Within PBEsol ΔSCF on r²SCAN+rVV10 geometries, a surface Al atom (bonded to 3 O and F, and to F of the adsorbate; 3.2 Å below the adsorbate-free surface's top heavy atom) beside reacted XeF2 (split into Xe (with no bond to the surface) and 2 × F (on Al)) on amorphous Al2O3 bearing 7.2 fluorine atoms per square nanometer (coverage 0.90 per nm²) (remark: its lab check passed, but had no case like this; one small patch, and a learned potential made the glass; the surface is metastable, as it has a lower form; its calibration, in a metal, may not carry over; other products may be lower) is found to have a core-level Al 2p3/2 binding energy (from the vacuum level of the adsorbate-free surface, calibrated to one measured line) of 81.85 eV.